DFT results

Compound  Symmetry  Theory  Remark  Result
HgCd₂SSe₂  #36  PET-MAD-S 1.6 (machine-learned potential)  -  Hill shear modulus 14.39 GPa; Young's modulus (Voigt–Reuss–Hill average) 39.42 GPa; ν_VRH 0.370; aggregate compressional wave velocity VP 3.381 km s⁻¹; shear sound speed (polycrystalline) 1.536 km s⁻¹; Debye temperature derived from elastic moduli 169.9 K
OsFrF₆  #148  HISS  -  Hill shear modulus 4.94 GPa; Young's modulus (Voigt–Reuss–Hill average) 11.63 GPa; C11 13.50 GPa; C12 0.37 GPa; C13 1.93 GPa; C33 19.88 GPa
Ga₂In₂PSbAs₂  #6  DFT (PBEsol)  -  Hill shear modulus 31.02 GPa; Young's modulus (Voigt–Reuss–Hill average) 79.22 GPa; ν_VRH 0.277; calculated Vickers hardness (empirical relation) 4.685 GPa; aggregate compressional wave velocity VP 4.336 km s⁻¹; shear sound speed (polycrystalline) 2.409 km s⁻¹
Ni₃Ti₄  #191  EAM (force field)  -  Hill shear modulus 48.10 GPa; Young's modulus (Voigt–Reuss–Hill average) 128.2 GPa; C11 230.4 GPa; C12 101.1 GPa; C13 59.98 GPa; C33 244.1 GPa
Sn₂GaMgBa  #119  SevenNet-0 (machine-learned potential)  -  Hill shear modulus 4.38 GPa; Young's modulus (Voigt–Reuss–Hill average) 12.58 GPa; C11 43.55 GPa; C12 22.56 GPa; C13 30.28 GPa; C33 45.57 GPa
Hf2CuGe  P4/mmm  MACE-MPA-0 (machine-learned potential)  -  Hill shear modulus 45.44 GPa; Young's modulus (Voigt–Reuss–Hill average) 121.3 GPa; C11 157.4 GPa; C12 94.21 GPa; C13 106.3 GPa; C33 176.5 GPa
SnCa₂GeS₄  #10  SevenNet-l3i5 (machine-learned potential)  -  Hill shear modulus 29.78 GPa; Young's modulus (Voigt–Reuss–Hill average) 75.05 GPa; ν_VRH 0.260; aggregate compressional wave velocity VP 5.112 km s⁻¹; shear sound speed (polycrystalline) 2.911 km s⁻¹; Debye temperature derived from elastic moduli 335.8 K
Ba₃STe₂  #164  PET-OMat-S (machine-learned potential)  -  Hill shear modulus 17.81 GPa; Young's modulus (Voigt–Reuss–Hill average) 44.95 GPa; C11 52.80 GPa; C12 18.07 GPa; C13 23.20 GPa; C33 48.92 GPa
Al₆GaP₇  #160  PET-OMat-S (machine-learned potential)  -  Hill shear modulus 47.68 GPa; Young's modulus (Voigt–Reuss–Hill average) 119.6 GPa; C11 153.0 GPa; C12 49.96 GPa; C13 40.13 GPa; C33 163.1 GPa
ScYSrTe₄  #10  SevenNet-0 (machine-learned potential)  -  Hill shear modulus 14.89 GPa; Young's modulus (Voigt–Reuss–Hill average) 38.30 GPa; largest normal-mode wavenumber at the simulation cell's Brillouin-zone center 181.7 1/cm; E_mix (ref. SrY₂Te₄ and SrSc₂Te₄, both P2/m) 6.605 meV atom⁻¹; ν_VRH 0.286; aggregate compressional wave velocity VP 3.241 km s⁻¹
FeIr2Mg3  P4/mmm  MACE-MPA-0 (machine-learned potential)  not the ground state  Hill shear modulus 36.48 GPa; Young's modulus (Voigt–Reuss–Hill average) 98.81 GPa; C11 118.4 GPa; C12 112.9 GPa; C13 91.72 GPa; C33 201.4 GPa
Zn₂Hg₂S₃Te  #156  MACE-MPA-0 (machine-learned potential)  -  Hill shear modulus 11.55 GPa; Young's modulus (Voigt–Reuss–Hill average) 31.85 GPa; C11 55.23 GPa; C12 34.10 GPa; C13 34.69 GPa; C33 87.41 GPa
Sr4Zn2SbAsBi2  Cm  DFT (PBEsol)  -  Hill shear modulus 22.11 GPa; Young's modulus (Voigt–Reuss–Hill average) 54.09 GPa; largest normal-mode wavenumber at the simulation cell's Brillouin-zone center 213.2 1/cm; ν_VRH 0.223; aggregate compressional wave velocity VP 3.260 km s⁻¹; shear sound speed (polycrystalline) 1.946 km s⁻¹
Au₄KCs₃  #221  PET-MAD-S 1.6 (machine-learned potential)  -  Hill shear modulus 6.54 GPa; Young's modulus (Voigt–Reuss–Hill average) 16.41 GPa; C11 29.06 GPa; C12 2.15 GPa; C44 3.85 GPa; ν_VRH 0.254
ZnPdSr₂  #160  MACE-MPA-0 (machine-learned potential)  -  Hill shear modulus 10.26 GPa; Young's modulus (Voigt–Reuss–Hill average) 26.76 GPa; C11 48.56 GPa; C12 25.25 GPa; C13 10.38 GPa; C33 28.90 GPa
Al₅P₃Sb₂  #160  PET-OMAD-S (machine-learned potential)  -  Hill shear modulus 32.10 GPa; Young's modulus (Voigt–Reuss–Hill average) 83.03 GPa; C11 110.5 GPa; C12 46.11 GPa; C13 39.36 GPa; C33 133.0 GPa